First-principles data

| formula | symmetry | system | method | valence band maximum below the vacuum level [eV] |
|---|---|---|---|---|
| Cd5SSe4 | I-4 | (100) surface, 19.1 Å film | r2SCAN meta-GGA | 5.82 |